First-principles data

At the SevenNet-l3i5 (machine-learned potential) level, monoclinic K2SnHfTe4 (P2/m, monoclinic) shows a formation energy of -0.82 eV per atom.